DFT results

| Compound | Space group | Method | Result |
|---|---|---|---|
| VMoNi4 | C2/m | r2SCAN meta-GGA | partial DOS of V 3d states at EF per eV and V atom 0.82; partial DOS of Mo 4d states at EF per eV and Mo atom 0.74; partial DOS of Ni 3d states at EF per eV and Ni atom 0.55 |
| Pr3Rh4Sn13 | Pm-3n | r2SCAN meta-GGA | partial DOS of Pr 5d states at EF per eV and Pr atom 0.40; partial DOS of Rh 4d states at EF per eV and Rh atom 0.21; partial DOS of Sn 5s states at EF per eV and Sn atom 0.043; partial DOS of Sn 5p states at EF per eV and Sn atom 0.25 |
| SrAuGa | P63/mmc | r2SCAN meta-GGA | partial DOS of Sr 4d states at EF per eV and Sr atom 0.40; partial DOS of Au 5d states at EF per eV and Au atom 0.098; partial DOS of Ga 4s states at EF per eV and Ga atom 0.038; partial DOS of Ga 4p states at EF per eV and Ga atom 0.98 |
| Ag2SbAsTe4 | P2/m | r2SCAN+rVV10 | partial DOS of Te 5p states at EF per eV and Te atom 0.29 |
| BaIrIn3 | I4mm | r2SCAN meta-GGA | partial DOS of Ba 5d states at EF per eV and Ba atom 0.62; partial DOS of Ir 5d states at EF per eV and Ir atom 0.73; partial DOS of In 5s states at EF per eV and In atom 0.056; partial DOS of In 5p states at EF per eV and In atom 0.48 |
| Co5Ni | Cm | r2SCAN meta-GGA | partial DOS of Co 3d states at EF per eV and Co atom 0.72; partial DOS of Ni 3d states at EF per eV and Ni atom 0.53 |
| BaSr2BiN | P4/mmm | r2SCAN+rVV10 | partial DOS of Ba 5d states at EF per eV and Ba atom 0.011; partial DOS of Sr 4d states at EF per eV and Sr atom 0.007; partial DOS of Bi 6s states at EF per eV and Bi atom 0.001; partial DOS of Bi 6p states at EF per eV and Bi atom 0.001; partial DOS of N 2p states at EF per eV and N atom 0.044 |
| MnPd2Au | P4/mmm | r2SCAN meta-GGA | partial DOS of Mn 3d states at EF per eV and Mn atom 0.17; partial DOS of Pd 4d states at EF per eV and Pd atom 0.25; partial DOS of Au 5d states at EF per eV and Au atom 0.062 |
| CaIrZnAl | Cmc21 | r2SCAN meta-GGA | partial DOS of Ca 3d states at EF per eV and Ca atom 0.37; partial DOS of Ir 5d states at EF per eV and Ir atom 0.44; partial DOS of Zn 3d states at EF per eV and Zn atom 0.013; partial DOS of Al 3p states at EF per eV and Al atom 0.70 |
| Pd2VTe3 | P21/m | r2SCAN+rVV10 | partial DOS of Pd 4d states at EF per eV and Pd atom 0.35; partial DOS of V 3d states at EF per eV and V atom 0.85; partial DOS of Te 5s states at EF per eV and Te atom 0.008; partial DOS of Te 5p states at EF per eV and Te atom 0.47 |
| CaLaGa2 | P4/mmm | r2SCAN meta-GGA | partial DOS of Ca 3d states at EF per eV and Ca atom 0.34; partial DOS of La 5d states at EF per eV and La atom 0.79; partial DOS of La 4f states at EF per eV and La atom 0.12; partial DOS of Ga 4s states at EF per eV and Ga atom 0.042; partial DOS of Ga 4p states at EF per eV and Ga atom 0.48 |
| Rh6IrCu | C2/m | r2SCAN meta-GGA | partial DOS of Rh 4d states at EF per eV and Rh atom 1.03; partial DOS of Ir 5d states at EF per eV and Ir atom 1.12; partial DOS of Cu 3d states at EF per eV and Cu atom 0.38 |
| Sr2IrGe2 | C2/m | r2SCAN meta-GGA | partial DOS of Sr 4d states at EF per eV and Sr atom 0.38; partial DOS of Ir 5d states at EF per eV and Ir atom 0.57; partial DOS of Ge 4s states at EF per eV and Ge atom 0.024; partial DOS of Ge 4p states at EF per eV and Ge atom 0.47 |
| LiBaHgF6 | P312 | r2SCAN meta-GGA | partial DOS of Ba 5d states at EF per eV and Ba atom 0.064; partial DOS of Hg 5d states at EF per eV and Hg atom 2.07; partial DOS of F 2p states at EF per eV and F atom 0.81 |
| Hf2MoCo | P4/mmm | r2SCAN meta-GGA | partial DOS of Hf 5d states at EF per eV and Hf atom 0.43; partial DOS of Mo 4d states at EF per eV and Mo atom 1.25; partial DOS of Co 3d states at EF per eV and Co atom 0.49 |
| Fe3C-type Pt3Si | - | r2SCAN meta-GGA | partial DOS of Pt 5d states at EF per eV and Pt atom 0.20; partial DOS of Si 3p states at EF per eV and Si atom 0.15 |
| Ni7Ir3 | C2/m | r2SCAN meta-GGA | partial DOS of Ni 3d states at EF per eV and Ni atom 1.17; partial DOS of Ir 5d states at EF per eV and Ir atom 1.09 |
| FeCu5Al2 | P4/mmm | r2SCAN meta-GGA | partial DOS of Fe 3d states at EF per eV and Fe atom 1.06; partial DOS of Cu 3d states at EF per eV and Cu atom 0.088; partial DOS of Al 3p states at EF per eV and Al atom 0.30 |
| TiNbZn4 | Pmmm | r2SCAN meta-GGA | partial DOS of Ti 3d states at EF per eV and Ti atom 1.42; partial DOS of Nb 4d states at EF per eV and Nb atom 1.00; partial DOS of Zn 3d states at EF per eV and Zn atom 0.020 |
| Y5ScZn6 | Cmmm | r2SCAN meta-GGA | partial DOS of Y 4d states at EF per eV and Y atom 1.33; partial DOS of Sc 3d states at EF per eV and Sc atom 1.49; partial DOS of Zn 3d states at EF per eV and Zn atom 0.022 |
| YMg2Al | F-43m | r2SCAN meta-GGA | partial DOS of Y 4d states at EF per eV and Y atom 0.51; partial DOS of Al 3p states at EF per eV and Al atom 0.13 |
| SrPdP | P-6m2 | r2SCAN meta-GGA | partial DOS of Sr 4d states at EF per eV and Sr atom 0.20; partial DOS of Pd 4d states at EF per eV and Pd atom 0.36; partial DOS of P 3p states at EF per eV and P atom 0.55 |
| Y2Pt9Sn | P4/mmm | r2SCAN meta-GGA | partial DOS of Y 4d states at EF per eV and Y atom 0.13; partial DOS of Pt 5d states at EF per eV and Pt atom 0.63; partial DOS of Sn 5s states at EF per eV and Sn atom 0.014; partial DOS of Sn 5p states at EF per eV and Sn atom 0.11 |
| Ti5Fe4Co | P4/mmm | r2SCAN meta-GGA | partial DOS of Ti 3d states at EF per eV and Ti atom 0.32; partial DOS of Fe 3d states at EF per eV and Fe atom 0.36; partial DOS of Co 3d states at EF per eV and Co atom 0.28 |